{"formula": "WC-type TaN", "case": "dilute Si impurity", "xc": "DFT-r2SCAN", "remark": "it replaces Ta", "change of volume [Å³ per solute atom]": -1.2}